Simulation summary

Crystal & Space group & Method & Result & measured \\
\hline
double perovskite Ba$_{2}$YSbO$_{6}$ & - & r2SCAN & calculated E$_{g}$ 4.8 eV & - \\
RbTlO$_{2}$ & #166 & a calculation of effective masses (r²SCAN on HSE06's structure, without spin-orbit coupling) & r²SCAN mean hole effective mass m$_{h}$* 1.97 m_e; DOS effective mass of electrons m$_{de}$ 0.31 m_e; effective electron mass m$_{n}$* in the direction of lowest mass 0.29 m_e; maximum directional electron effective mass 0.36 m_e; energy separation to the next conduction band at the CBM 4.23 eV; valence-band DOS effective mass 7.66 m_e & - \\
Nb$_{4}$NiGe & #124 & r²SCAN, from the Fermi surface & average plasma frequency 2.51 eV & - \\
NaLuO2 & R-3m & r2SCAN & volume per atom 13 Å³ per atom & - \\
KZnAs & #194 & r²SCAN+rVV10 & modulus of rigidity (G) 28 GPa; Young modulus 67 GPa & - \\
NaInO2 & R-3m & HSE06 & calculated E$_{g}$ 3.6 eV & band gap = 3.9 eV (powder) \\
RbPbBr$_{3}$ (rubidium tribromoplumbate) & #63 & r²SCAN+rVV10 & CBM effective mass 0.60 m_e & - \\
MoH$_{2}$ (molybdenum dihydride) & #225 & r²SCAN, harmonic & r2SCAN frequency of the lowest optical mode at Γ (negative values denote imaginary frequencies) 1020 cm⁻¹; highest zone-centre mode frequency from r²SCAN, neglecting LO–TO splitting 1327 cm⁻¹; min. cell-doubling phonon freq. (r2SCAN, imaginary as negative) 100 cm⁻¹; r2SCAN imaginary soft-mode frequency (most negative value, 0 if none) 0 cm⁻¹; maximum phonon frequency (r2SCAN) 1410 cm⁻¹; avg. phonon freq. (DFT, r2SCAN) 867 cm⁻¹ & - \\
TaH$_{2}$ (tantalum dihydride) & #225 & r2SCAN & K$_{0}$ 209 GPa & - \\
CsTlO$_{2}$ & #166 & r2SCAN & largest principal effective mass of holes 2.16 m_e; valence-band DOS effective mass 10.72 m_e; energy separation between the highest and second-highest valence bands at the VBM k-point 0.09 eV; closest approach in energy of the top valence band to the next lower band around the VBM 0.00 eV & - \\
LiZnP (lithium zinc phosphide) & #186 & r2SCAN & magnetic moment per atom 0.0 μB/atom & - \\